DFT results

Task: estimate the DFT (PBEsol) result for NbMoN2 in P63/mmc.
Answer: density of states within about 0.2 eV of the Fermi level 0.311 states/eV per atom